H interstitial in 1:3:2 (In:Ga:Zn) amorphous In-Ga-Zn oxide, S4 (168-atom structural model); r2SCAN meta-GGA (remark: a learned potential made the glass; not checked against measurements); all-O-site mean energy relative to the global minimum found, q = +1: 0.95 eV; σ(E) across all O sites at charge +1: 0.42 eV